Relaxed structures from a DFT study of P on Ge's site next to Sb on Ge's site in Ge (Fd-3m); at the measured lattice

They can include metastable forms, forms that only their symmetry keeps from distorting, and reference structures, such as a clean host or a free molecule. Many lattices were held, and may come from another functional. Learned potentials proposed many of the starting structures, and made any amorphous part.

A supercell with the defect (214 Ge, 1 P and 1 Sb atoms), relaxed in r2SCAN:
216
Lattice="-16.9712 0.0001 0 -0.0001 16.9732 0 0 0 -16.9735" pbc="T T T"
Ge -16.266 0.705 -16.268
Ge -10.612 0.699 -16.265
Ge -4.955 0.712 -16.269
Ge -13.429 3.526 -16.26
Ge -7.771 3.542 -16.265
Ge -2.12 3.537 -16.263
Ge -16.254 6.362 -16.252
Ge -10.598 6.357 -16.259
Ge -4.927 6.384 -16.267
Ge -13.437 9.182 -16.254
Ge -7.777 9.196 -16.268
Ge -10.61 12.019 -16.261
Ge -4.961 12.043 -16.271
Ge -13.454 14.829 -16.265
Ge -7.785 14.856 -16.269
Ge -2.143 14.864 -16.274
Ge -2.097 9.161 -16.233
Ge -16.226 11.999 -16.228
Ge -6.366 2.123 -14.853
Ge -0.704 2.121 -14.851
Ge -6.355 7.786 -14.858
Ge -9.19 10.607 -14.85
Ge -3.519 10.64 -14.875
Ge -0.737 13.426 -14.877
Ge -14.853 16.26 -14.857
Ge -9.193 16.269 -14.852
Ge -12.018 2.113 -14.847
Ge -14.843 4.939 -14.847
Ge -9.182 4.95 -14.847
Ge -3.529 4.951 -14.846
Ge -0.715 7.73 -14.803
Ge -12.01 7.776 -14.848
Ge -14.8 10.614 -14.801
Ge -12.023 13.431 -14.845
Ge -6.375 13.444 -14.849
Ge -3.542 16.278 -14.849
Ge -4.927 9.194 -13.456
Ge -16.265 14.829 -13.458
Ge -13.433 0.693 -13.436
Ge -7.78 0.708 -13.439
Ge -2.118 0.706 -13.436
Ge -16.258 3.525 -13.429
Ge -10.605 3.533 -13.436
Ge -4.95 3.533 -13.441
Ge -2.116 6.322 -13.395
Ge -13.433 6.362 -13.434
Ge -7.764 6.363 -13.436
Ge -16.254 9.179 -13.435
Ge -10.598 9.187 -13.43
Ge -13.393 12.015 -13.391
Ge -7.778 12.018 -13.435
Ge -2.116 12.019 -13.423
Ge -10.607 14.849 -13.443
Ge -4.953 14.853 -13.439
Ge -14.843 2.112 -12.021
Ge -9.191 2.122 -12.023
Ge -3.53 2.124 -12.026
Ge -12.018 4.95 -12.022
Ge -6.355 4.949 -12.022
Ge -0.698 4.924 -11.997
Ge -14.843 7.775 -12.012
Ge -9.182 7.774 -12.023
Ge -3.529 7.773 -12.024
Ge -11.991 10.602 -11.994
Ge -6.349 10.605 -12.034
Ge -0.693 10.597 -12.021
Ge -14.842 13.433 -12.025
Ge -9.194 13.434 -12.026
Ge -3.537 13.44 -12.026
Ge -12.017 16.259 -12.021
Ge -6.365 16.269 -12.026
Ge -0.704 16.253 -12.035
Ge -16.266 0.698 -10.613
Ge -10.608 0.706 -10.609
Ge -4.953 0.712 -10.615
Ge -13.435 3.533 -10.606
Ge -7.779 3.537 -10.61
Ge -2.12 3.522 -10.595
Ge -16.258 6.357 -10.597
Ge -10.605 6.363 -10.606
Ge -4.95 6.368 -10.605
Ge -13.429 9.187 -10.598
Ge -7.771 9.192 -10.614
Ge -2.12 9.19 -10.609
Ge -16.261 12.021 -10.608
Ge -10.594 12.021 -10.593
Ge -4.95 12.022 -10.612
Ge -13.442 14.852 -10.607
Ge -7.785 14.854 -10.616
Ge -2.122 14.851 -10.611
Ge -12.02 2.122 -9.194
Ge -6.364 2.126 -9.198
Ge -0.702 2.118 -9.19
Ge -14.843 4.949 -9.184
Ge -9.191 4.951 -9.194
Ge -3.531 4.953 -9.196
Ge -12.018 7.775 -9.186
Ge -6.366 7.78 -9.196
Ge -0.704 7.779 -9.194
Ge -14.846 10.607 -9.193
Ge -9.184 10.605 -9.19
Ge -3.535 10.608 -9.2
Ge -12.024 13.435 -9.198
Ge -6.371 13.439 -9.206
Ge -0.705 13.439 -9.2
Ge -14.849 16.269 -9.195
Ge -9.195 16.267 -9.197
Ge -3.536 16.274 -9.205
Ge -13.439 0.709 -7.781
Ge -7.783 0.711 -7.783
Ge -2.125 0.713 -7.786
Ge -16.266 3.541 -7.77
Ge -10.608 3.537 -7.779
Ge -4.953 3.542 -7.784
Ge -13.433 6.363 -7.765
Ge -7.78 6.366 -7.78
Ge -2.119 6.363 -7.778
Ge -16.266 9.196 -7.777
Ge -10.612 9.193 -7.771
Ge -4.956 9.197 -7.785
Ge -13.434 12.019 -7.778
Ge -7.786 12.027 -7.785
Ge -2.124 12.024 -7.786
Ge -16.268 14.854 -7.783
Ge -10.618 14.854 -7.786
Ge -4.958 14.858 -7.794
Ge -14.849 2.123 -6.368
Ge -9.195 2.125 -6.366
Ge -3.536 2.133 -6.373
Ge -12.017 4.949 -6.358
Ge -6.365 4.954 -6.368
Ge -0.704 4.963 -6.352
Ge -14.853 7.785 -6.359
Ge -9.193 7.78 -6.368
Ge -3.542 7.777 -6.377
Ge -12.031 10.605 -6.352
Ge -6.377 10.612 -6.38
Ge -0.71 10.614 -6.367
Ge -14.846 13.443 -6.375
Ge -9.204 13.44 -6.374
Ge -3.544 13.446 -6.385
Ge -12.025 16.269 -6.368
Ge -6.369 16.272 -6.371
Ge -0.708 16.279 -6.378
Ge -16.268 0.711 -4.953
Ge -10.617 0.713 -4.953
Ge -4.958 0.722 -4.957
Ge -13.442 3.535 -4.951
Ge -7.785 3.544 -4.953
Ge -2.122 3.539 -4.95
Ge -4.953 6.366 -4.952
Ge -7.785 9.196 -4.955
Ge -2.144 9.202 -4.964
Ge -16.271 12.041 -4.959
Ge -4.986 12.049 -4.983
Ge -13.439 14.853 -4.952
Ge -7.797 14.859 -4.958
Ge -2.147 14.883 -4.982
Ge -16.265 6.386 -4.928
Ge -10.607 6.37 -4.948
Ge -13.454 9.193 -4.928
Ge -10.611 12.022 -4.95
Ge -3.595 10.618 -3.598
Ge -0.716 13.493 -3.592
Ge -12.025 2.125 -3.534
Ge -6.37 2.134 -3.538
Ge -0.705 2.127 -3.538
Ge -14.842 4.953 -3.532
Ge -9.194 4.954 -3.533
Ge -3.536 4.953 -3.539
Ge -12.022 7.773 -3.53
Ge -6.375 7.777 -3.543
Ge -0.737 7.805 -3.525
Ge -14.869 10.636 -3.522
Ge -9.198 10.608 -3.537
Ge -12.022 13.44 -3.539
Ge -6.386 13.447 -3.546
Ge -14.846 16.276 -3.541
Ge -9.204 16.275 -3.539
Ge -3.544 16.286 -3.545
Ge -13.435 0.705 -2.118
Ge -7.786 0.713 -2.126
Ge -2.124 0.714 -2.123
Ge -16.261 3.536 -2.12
Ge -10.594 3.521 -2.12
Ge -4.95 3.539 -2.121
Ge -13.393 6.319 -2.114
Ge -7.778 6.363 -2.118
Ge -2.115 6.351 -2.118
Ge -16.226 9.155 -2.098
Ge -10.609 9.189 -2.119
Ge -4.961 9.199 -2.142
Ge -13.421 12.018 -2.117
Ge -7.787 12.023 -2.122
Ge -16.271 14.86 -2.14
Ge -10.611 14.851 -2.121
Ge -4.986 14.883 -2.148
Sb -1.965 11.855 -1.954
Ge -14.846 2.121 -0.706
Ge -9.184 2.117 -0.704
Ge -3.535 2.128 -0.707
Ge -11.991 4.922 -0.701
Ge -0.693 4.949 -0.696
Ge -6.349 4.962 -0.704
Ge -14.8 7.729 -0.713
Ge -9.19 7.778 -0.706
Ge -3.519 7.803 -0.739
Ge -12.019 10.596 -0.695
Ge -6.363 10.614 -0.713
Ge -14.869 13.424 -0.734
Ge -9.198 13.438 -0.706
Ge -3.595 13.498 -0.717
Ge -12.032 16.253 -0.704
Ge -6.377 16.28 -0.711
Ge -0.71 16.268 -0.713
P 0 9.907 -0.006
